Crystal & Case & Method & Remark & Core-level Zn 2p binding-energy shift (relative to its element's mean in the defect-free film) [eV] \\
\hline
amorphous InGaZnO4 of low density (5.24 g/cm³) & Zn atom (with a share of the trapped electrons; neighbours O at 1.92 and 1.94 Å; nearest metal Ga at 2.55 Å; 1.4 Å from the defect) at an O vacancy (charge 0; the missing O was bonded to 1 Ga and 2 Zn; nearest metals Zn at 1.4 Å, Zn at 1.6 Å, Ga at 1.6 Å, Zn at 3.5 Å and Ga at 3.6 Å) & r2SCAN ΔSCF & not checked against measurements; a learned potential made the glass & 0.41 \\